Calculations on the polar o-phase of HfO₂ (Pca2_1) with Si substituting 6.25% of the cations and 3.12% of the O sites left vacant without charge compensation (zero external stress, single Hf₃₀Si₂O₆₂ SQS cell, concerted ferroelectric switching via tetragonal geometry) with r2SCAN+rVV10 (remark: not checked against measurements; the tetragonal structure is distorted) yield an energy barrier to polarisation reversal, ΔE_b of 65.6 meV per formula unit, an energy of the switched state relative to the initial state, with the dopant sites unchanged of 45.7 meV per formula unit and a P_s along c (ΔP/2) of 46.4 μC cm⁻². Calculations on w-Ga₀.₇₅Sc₀.₂₅N:B with B at 2.08% of cation sites (zero stress, single Ga₃₅Sc₁₂BN₄₈ SQS, lowest-energy unconstrained switching path found, 48 f.u. reversed) with DFT (LDA) (remark: not checked against measurements) yield an energy barrier to polarisation reversal, ΔE_b of 84.9 meV per formula unit. Calculations on wurtzite Al0.67Sc0.33N with La on 2.08% of the cation sites (stress-free, one quasi-random Al31Sc16LaN48 cell, lowest unconstrained path found for polarization reversal in 48 formula units) with DFT (r2SCAN) (remark: not checked against measurements) yield an energy barrier to polarisation reversal, ΔE_b of 68.5 meV per formula unit. Calculations on w-AlN:In with In at 16.7% of cation sites (σ = 0, Al₄₀In₈N₄₈ SQS (one configuration), homogeneous P reversal, wurtzite → h-BN-like → inverted wurtzite) with DFT-PBEsol (remark: not checked against measurements) yield an energy barrier to polarisation reversal, ΔE_b of 279.3 meV per formula unit, an energy of the switched state relative to the initial state, with the dopant sites unchanged of 0.2 meV per formula unit and a P_s along c (ΔP/2) of 129.9 μC cm⁻². With HSE06 on r2SCAN+rVV10 geometries, we obtain for wurtzite Al0.75Sc0.25N with Y on 16.7% of the cation sites ((0001) film at -1% biaxial strain, one quasi-random Al28Sc12Y8N48 cell, uniform polarization reversal through the layered hexagonal structure) (remark: not checked against measurements) an energy barrier to polarisation reversal, ΔE_b of 291.2 meV per formula unit. With DFT (r2SCAN), we obtain for Hf₀.₅Zr₀.₅O₂:Ge (Pca2₁, Ge on 6.25% of cation sites) ((001) film, equibiaxial strain +1%, one SQS realization (Hf₁₅Zr₁₅Ge₂O₆₄), lowest unconstrained path found for polarization switching in 32 f.u.) (remark: not checked against measurements; the path passes a structure below both polar states) an energy barrier to polarisation reversal, ΔE_b of 1.1 meV per formula unit. Calculations on w-AlN:In with In at 33.3% of cation sites (σ = 0, Al₃₂In₁₆N₄₈ SQS (one configuration), homogeneous P reversal, wurtzite → h-BN-like → inverted wurtzite) with DFT-PBEsol (remark: not checked against measurements) yield an energy barrier to polarisation reversal, ΔE_b of 317.4 meV per formula unit, an energy of the switched state relative to the initial state, with the dopant sites unchanged of -0.2 meV per formula unit and a P_s along c (ΔP/2) of 125.5 μC cm⁻². With HSE06 on r2SCAN+rVV10 geometries, we obtain for polar orthorhombic (Pca21) ZrO2 with Sn on 12.5% of the cation sites (stress-free, one quasi-random Zr28Sn4O64 cell, uniform polarization reversal with the polar and spacer layers swapping roles) (remark: not checked against measurements; may be too low, as this method's own top may lie elsewhere; another path to the same state is lower) an energy barrier to polarisation reversal, ΔE_b of 8.2 meV per formula unit. Calculations on Hf₀.₅Zr₀.₅O₂ (polar orthorhombic Pca2₁) doped with Ca on 3.12% of the cation sublattice and charge-balanced by vacancies on 1.56% of O sites (film orientation (001), biaxial strain -2%, one Zr₁₆Hf₁₅CaO₆₃ SQS, switching path: uniform, polar ↔ spacer layer swap) with DFT (LDA) (remark: not checked against measurements) yield an energy barrier to polarisation reversal, ΔE_b of 52.1 meV per formula unit, an energy of the switched state relative to the initial state, with the dopant sites unchanged of 25.1 meV per formula unit and a P_s along c (ΔP/2) of 56.5 μC cm⁻². With r2SCAN+rVV10, we obtain for wurtzite AlN with zirconium substituted on 18.8% of cation sites and a compensating cation-vacancy concentration of 6.25% of cation sites (σ = 0, Al₃₆Zr₉N₄₈ SQS (one configuration), homogeneous P reversal, wurtzite → h-BN-like → inverted wurtzite) (remark: not checked against measurements) an energy barrier to polarisation reversal, ΔE_b of 111.8 meV per formula unit, an energy of the switched state relative to the initial state, with the dopant sites unchanged of 6.4 meV per formula unit and a P_s along c (ΔP/2) of 109.4 μC cm⁻². Calculations on ZrO₂ (Pca2₁) ((111) film at 0% in-plane biaxial strain, single-domain switching via the tetragonal structure) with DFT (LDA) (remark: not checked against measurements) yield an energy barrier to polarisation reversal, ΔE_b of 39.8 meV per formula unit and a P_s along c (ΔP/2) of 56.4 μC cm⁻². Calculations on wurtzite AlN with Sc on 33.3% of the cation sites ((0001) film at -2% biaxial strain, one quasi-random Al32Sc16N48 cell, uniform polarization reversal through the layered hexagonal structure) with HSE06 on r2SCAN+rVV10 geometries (remark: not checked against measurements) yield an energy barrier to polarisation reversal, ΔE_b of 374.9 meV per formula unit. With DFT-PBEsol, we obtain for ZrO₂ (polar orthorhombic Pca2₁) doped with Ca on 3.12% of the cation sublattice and charge-balanced by vacancies on 1.56% of O sites (-2% biaxially strained (001) film, disorder represented by a single Zr₃₁CaO₆₃ SQS, concerted polarization flip via Pbcm as the oxygens pass between cations from one side of their plane to the other) (remark: not checked against measurements) an energy barrier to polarisation reversal, ΔE_b of 120.5 meV per formula unit, an energy of the switched state relative to the initial state, with the dopant sites unchanged of -0.1 meV per formula unit and a P_s along c (ΔP/2) of 64.1 μC cm⁻². Calculations on wurtzite AlN with Sc on 50% of the cation sites ((0001) film at 0% biaxial strain, one quasi-random Al24Sc24N48 cell, uniform polarization reversal through the layered hexagonal structure) with r2SCAN+rVV10 (remark: not checked against measurements) yield an energy barrier to polarisation reversal, ΔE_b of 76.8 meV per formula unit and an energy of the switched state relative to the initial state, with the dopant sites unchanged of 2.0 meV per formula unit. With DFT-PBEsol, we obtain for wurtzite GaN with Mg on 16.7% of the cation sites and Zr on 16.7% of the cation sites (stress-free, one quasi-random Ga32Mg8Zr8N48 cell, uniform polarization reversal through the layered hexagonal structure) (remark: not checked against measurements) an energy barrier to polarisation reversal, ΔE_b of 211.2 meV per formula unit, an energy of the switched state relative to the initial state, with the dopant sites unchanged of -1.2 meV per formula unit and a P_s along c (ΔP/2) of 118.8 μC cm⁻². Calculations on polar orthorhombic (Pca21) HfO2 with La on 3.12% of the cation sites and F on 1.56% of the anion sites (stress-free, one quasi-random Hf31LaO63F cell, uniform polarization reversal through the tetragonal structure) with DFT (r2SCAN) (remark: not checked against measurements; the tetragonal structure is distorted) yield an energy barrier to polarisation reversal, ΔE_b of 84.2 meV per formula unit, an energy of the switched state relative to the initial state, with the dopant sites unchanged of 7.8 meV per formula unit and a P_s along c (ΔP/2) of 50.3 μC cm⁻². With r2SCAN+rVV10, we obtain for wurtzite-structure AlN containing 12.5 at.% magnesium and 12.5 at.% tin relative to total cations (σ = 0, Al₃₆Mg₆Sn₆N₄₈ SQS (one configuration), homogeneous P reversal, wurtzite → h-BN-like → inverted wurtzite) (remark: not checked against measurements) an energy barrier to polarisation reversal, ΔE_b of 214.8 meV per formula unit, an energy of the switched state relative to the initial state, with the dopant sites unchanged of -6.4 meV per formula unit and a P_s along c (ΔP/2) of 127.6 μC cm⁻². With HSE06 on r2SCAN+rVV10 geometries, we obtain for w-AlN:Nd with Nd at 8.33% of cation sites (zero stress, single Al₄₄Nd₄N₄₈ SQS, lowest-energy unconstrained switching path found, 48 f.u. reversed) (remark: not checked against measurements) an energy barrier to polarisation reversal, ΔE_b of 60.3 meV per formula unit. With HSE06 on r2SCAN+rVV10 geometries, we obtain for Hf₀.₅Zr₀.₅O₂ (polar orthorhombic, No. 29) doped with Lu and Ta on 12.5% and 12.5% of the cation sites respectively (unstressed, a single quasi-random Hf₁₂Zr₁₂Lu₄Ta₄O₆₄ supercell, uniform P reversal in which polar and spacer layers trade places) (remark: not checked against measurements; may be too low, as this method's own top may lie elsewhere; another path to the same state is lower) an energy barrier to polarisation reversal, ΔE_b of 27.9 meV per formula unit. With DFT (r2SCAN), we obtain for HfO₂ (polar orthorhombic Pca2₁) doped with Mg on 3.12% of the cation sublattice and charge-balanced by vacancies on 1.56% of O sites (ε = +1% (biaxial), (111) film, Hf₃₁MgO₆₃ SQS supercell, uniform P reversal along the tetragonal-mediated path) (remark: not checked against measurements; the tetragonal structure is distorted) an energy barrier to polarisation reversal, ΔE_b of 61.5 meV per formula unit, an energy of the switched state relative to the initial state, with the dopant sites unchanged of 8.3 meV per formula unit and a P_s along c (ΔP/2) of 45.9 μC cm⁻². With HSE06 on r2SCAN+rVV10 geometries, we obtain for w-Al₀.₆₇Sc₀.₃₃N:B with B at 12.5% of cation sites (zero stress, single Al₂₆Sc₁₆B₆N₄₈ SQS, lowest-energy unconstrained switching path found, 48 f.u. reversed) (remark: not checked against measurements) an energy barrier to polarisation reversal, ΔE_b of 61.6 meV per formula unit. With DFT-PBEsol, we obtain for wurtzite AlN with Gd on 16.7% of the cation sites ((0001) film at 0% biaxial strain, one quasi-random Al40Gd8N48 cell, uniform polarization reversal through the layered hexagonal structure) (remark: not checked against measurements) an energy barrier to polarisation reversal, ΔE_b of 387.1 meV per formula unit and an energy of the switched state relative to the initial state, with the dopant sites unchanged of 6.3 meV per formula unit. Calculations on the polar o-phase of ZrO₂ (Pca2_1) with Sn substituting 3.12% of the cations and 1.56% of the O sites left vacant without charge compensation (unstressed, a single quasi-random Zr₃₁SnO₆₃ supercell, uniform P reversal in which polar and spacer layers trade places) with DFT (r2SCAN) (remark: not checked against measurements) yield an energy barrier to polarisation reversal, ΔE_b of 45.4 meV per formula unit, an energy of the switched state relative to the initial state, with the dopant sites unchanged of 20.1 meV per formula unit and a P_s along c (ΔP/2) of 48.5 μC cm⁻². With DFT (LDA), we obtain for wurtzite-structure AlN containing 16.7 at.% magnesium and 16.7 at.% titanium relative to total cations (σ = 0, Al₃₂Mg₈Ti₈N₄₈ SQS (one configuration), homogeneous P reversal, wurtzite → h-BN-like → inverted wurtzite) (remark: not checked against measurements) an energy barrier to polarisation reversal, ΔE_b of 61.8 meV per formula unit, an energy of the switched state relative to the initial state, with the dopant sites unchanged of -1.8 meV per formula unit and a P_s along c (ΔP/2) of 124.6 μC cm⁻².